Simulation summary

formula; symmetry; case; theory; remark; E_form [eV per atom]
ordered Ta1.5Nb0.5CrN3; P3; -; PBEsol; -; -1.03
Ru-Rh compound Ru7Rh3; P-6m2; -; PET-OMAD-S (machine-learned potential); -; 0.01
Nb3Ta3CN2; P3; -; PET-MAD-S 1.6 (machine-learned potential); -; -0.94
ordered Ta0.5Nb0.5Se4; P422; -; r2SCAN; doubtful: it includes the strain energy of another functional's geometry; -0.57
rubidium strontium chloride RbSrCl3; P4/mbm; -; PBE; -; -2.30
ordered Ga0.8Al0.2Sb; Imm2; -; LDA; doubtful: it includes the strain energy of another functional's geometry; -0.15
MoW2S3Se3; Cm; 2D sheet, 1 layer; PBE+D3(BJ); -; -0.68
lutetium tantalate; C2/m; -; PBE; -; -3.20
SnSi3Ge3C; Cm; -; r2SCAN; -; 0.36
palladium platinum germanide Pd5PtGe3; Amm2; -; LDA; -; -0.54
ordered Ba0.5Ca0.5Hf0.25Ti0.75O3; P-4; -; LDA; -; -3.57
ordered AgBr0.5I0.5; C2/m; -; PET-OMat-S (machine-learned potential); -; -0.36